Computed values

a-InGaZnO4 cooled at a rate of 270 × 10¹² K/s, O atom (bonded to 2 In and 1 Ga at 1.84 to 2.22 Å), defect-free quenched configuration #6 | r2SCAN with semicore states (remark: such values missed their lab check; a learned potential made the glass) | quadrupole coupling C_Q of ¹⁷O: 6.01 MHz